PBEsol gives Zn substituting for Mo at the (112)[1-10] symmetric tilt grain boundary in C11b MoSi2 (1.22 solute atoms per nm²) (remark: not checked against measurements) a segregation energy from the same sort of site in bulk MoSi2 (negative if bound) (most stable site) of -0.98 eV.